Task: estimate the PBEsol result for a zinc atom occupying a copper lattice site (Zn_{Cu}) in Ca₄Cu in P4̄2₁c, #114 (12.5% Zn doping).
Answer: lattice constant a 6.732 Å, lattice constant c 7.250 Å, mean distance from the doped site to its 8 nearest neighbours 3.169 Å and change in volume per atom 0.539 %